Calculated properties

Calculations on MgSn2O5 (space group Cmcm) with PW91 yield a volume per atom of 13.9 A^3/atom. With DFT (PBE), we obtain for Mg10InPb (space group P-62m) a volume per atom of 23.7 A^3/atom. With GFN1-xTB (tight binding), we obtain for YIn4N5 (space group I4/m) (-0.75% biaxial strain in the (001) plane) a volume per atom of 7.4 A^3/atom. Calculations on Fe2Co3MnNi2 (space group Pmmm) with PET-OMat-S (machine-learned potential) yield a volume per atom of 11.1 A^3/atom.